Simulation summary

With r2SCAN+rVV10, we obtain for RhH2Cl6 [C2/c] a formation energy of -0.65 eV/atom.
With r2SCAN+U, we obtain for FeTiF6 [P-1] a formation energy of -3.24 eV/atom.
With r2SCAN+rVV10, we obtain for K2Na3TlI6 [C2/m] a formation energy of -1.41 eV/atom.
With r2SCAN+rVV10, we obtain for Rb2Ce2Te5 [Cmce] a formation energy of -1.38 eV/atom.
With r2SCAN+rVV10, we obtain for C18H17N3OS [P-1] a formation energy of -0.07 eV/atom.
Calculations on Ti2Nb2Co [I4/mmm] with r2SCAN yield a formation energy of -0.10 eV/atom.
With r2SCAN, we obtain for Ni6GeB2 [Immm] a formation energy of -0.24 eV/atom.
With r2SCAN, we obtain for CaLaGa [Cmcm] a formation energy of -0.45 eV/atom.